Calculated properties

| formula | system | method | remark | transition-state energy relative to the separated reactants [eV] | barrier height measured from the adsorbed state [eV] | inhibitor-induced shift in transition-state energy (inhibited minus uninhibited surface, each at its best site) [eV] | ΔE_rxn (separated reactants → adsorbed products) [eV] | ΔE_rxn (separated reactants → separated products) [eV] |
|---|---|---|---|---|---|---|---|---|
| amorphous Si3N4 with 4.3 NH2 and 4.3 NH per nm² | reaction N-H* + HfCp(NMe2)3 → N-Hf(C5H5)(NMe2)2* + HNMe2 (HfCp(NMe2)3 = (cyclopentadienyl)tris(dimethylamido)hafnium) at a full inhibitor layer of benzotriazole (bound by benzotriazole + NH2* → C6H4N3* + NH3; 3.4 per nm²), less one molecule per cell,, 1.16 nm² cell | optB88-vdW//r2SCAN+rVV10 | not checked against measurements; its edge-sharing tetrahedra may be unusually reactive; one patch of a glass that a learned potential made; the slab has a lower form | 0.32 | 1.56 | 0.93 | 0.24 | 0.13 |